Computed values

With optB88-vdW//rev-vdW-DF2, we obtain for NH2NH* on hfac-precovered Rh(211) (1.7 hfac/nm²) (1.78 nm² cell, hfac: hexafluoroacetylacetonate) (remark: the same calculation in rev-vdW-DF2 missed its lab check on clean surfaces; the layer rearranges into a higher form than its reference, and a lower one may exist; the layer has a lower arrangement that the search missed; the search may have missed a lower arrangement of the layer) an energy of formation from NH3(g) and H2(g) of 0.18 eV.